## Pd2CuIn in P4/mmm, neutral interstitial B, 32-site supercell, all Δμ = 0 relative to the elemental phases
HSE06 results
remark: doubtful: it includes the strain energy of another functional's geometry
defect formation enthalpy ΔH_f: 0.8 eV

## Hf2PSe in R3m, As-on-P substitution, 14.3% As doping
HSE06 results
mean density of states in a window of roughly ±0.4 eV centred on E_F: 0.467 states/eV per atom

## YPdZnGe2 in I-4m2, Al-on-Ge substitution, site fraction 1/10
BEEF-vdW results
energy of substitution: -0.3 eV

## celestite (SrSO4), (001) surface, t_film = 6.9 Å
PBEsol results
γ_surf: 0.4 J m⁻²

## (010) Au3InAl surface in P21/m, t_film = 8.5 Å
r2SCAN results
γ_surf: 0.8 J m⁻²

## chalcopyrite CdSnAs2 in I-42d, Li-on-Sn substitution, site fraction 1/8
PBEsol results
theoretical ε(lowest unoccupied) − ε(highest occupied): 0.000 eV

## In5GaP2Sb4 in Pmm2, Cd-on-In substitution (site 4 of 5), site fraction 1/10
rMS-RPBEl results
remark: doubtful
net spin magnetisation per cell: 0.159 μ_B
largest atomic spin magnetic moment: 0.027 μ_B

## CaAuAl2 in Cmcm, (001) surface, 10.5 Å film
r2SCAN results
mean nearest-neighbour (NN) spacing: 2.671 angstrom
slab thickness d between the centres of the outermost atoms: 9.695 angstrom
shortest interatomic distance: 2.564 angstrom